Simulation summary

Task: estimate the r2SCAN+rVV10 with HSE06 band edges result for a tetragonal GeO2(100)/trigonal BaZnO2(10-10) stack, coincidence cell 2.
Answer: valence band lineup (film measured from the substrate) -2.38 eV and conduction band lineup (film measured from the substrate) -2.61 eV